pristine cobalt (0001) substrate, surface Co atom (bonded to H and 9 Co; level with the adsorbate-free surface's top heavy atom; one of 4 alike) beside the adsorbed product of the step H2 → H* + H* (H2 dissociates at a bond to H), surface coverage 1.19 nm⁻² by r2SCAN ΔSCF on r2SCAN+rVV10 geometries (remark: the product may have lower forms; about the mean of a spin-split line) -> Co 2p3/2 binding energy shift relative to the substrate peak -0.07 eV, Co 2p3/2 initial-state shift vs. the substrate line -0.10 eV, final-state contribution to the Co 2p3/2 core-level shift relative to the substrate peak 0.03 eV